Simulation summary

- tetragonal NiIn5 [I4/mcm, No. 140], biaxially strained by +1.5% in the (001) plane: r²SCAN (001) out-of-plane strain -1.204 %
- tetragonal AlHf2NbO8 [I-4m2, No. 119], biaxially strained by -1.6% in the (001) plane: HSE (001) out-of-plane strain 1.179 %
- tetragonal MgCd2Hg2Se5 [I-4m2, No. 119], biaxially strained by +1.6% in the (001) plane: HSE (001) out-of-plane strain -2.301 %
- tetragonal Fe4CoGa5 [P4/mmm, No. 123], biaxially strained by -2% in the (001) plane: GGA-PBEsol (001) out-of-plane strain 2.532 %
- tetragonal PbSnO3 [I4/mcm, No. 140], biaxially strained by +0.75% in the (001) plane: HSE (001) out-of-plane strain -0.609 %
- TiNi4Al5 [P4/mmm], -2% biaxial strain in the (001) plane: r²SCAN (001) out-of-plane strain 2.422 %
- Mg2AuInS4 [I-42m], +1% biaxial strain in the (001) plane: HSE (001) out-of-plane strain -1.478 %
- tetragonal Y4RuNi3 [I4/mmm, No. 139], biaxially strained by -1.5% in the (001) plane: r²SCAN (001) out-of-plane strain 1.333 %
- HfZrO4 [P-4m2], -1.2% biaxial strain in the (001) plane: GGA-PBEsol (001) out-of-plane strain 0.548 %
- tetragonal CoNi2Pd [P4/mmm, No. 123], biaxially strained by +1% in the (001) plane: GGA-PBEsol (001) out-of-plane strain -1.305 %
- tetragonal ordered Sn0.625Ge0.375O [P4mm, No. 99], biaxially strained by +0.75% in the (001) plane: r2SCAN+rVV10 (001) out-of-plane strain -0.551 %
- tetragonal scheelite BiVO4 [I4_1/a, No. 88], biaxially strained by +0.8% in the (001) plane: HSE (001) out-of-plane strain -0.857 %
- TiCoCu [I4mm], +1.6% biaxial strain in the (001) plane: GGA-PBEsol (001) out-of-plane strain -1.612 %
- tetragonal AgCo4 [I4/m, No. 87], biaxially strained by +3% in the (001) plane: GGA-PBEsol (001) out-of-plane strain -4.245 %
- tetragonal Ti5MoCo4 [P4/mmm, No. 123], biaxially strained by +0.75% in the (001) plane: r²SCAN (001) out-of-plane strain -0.523 %
- tetragonal Co2NiGa3 [P4/mmm, No. 123], biaxially strained by -0.5% in the (001) plane: r²SCAN (001) out-of-plane strain 0.843 %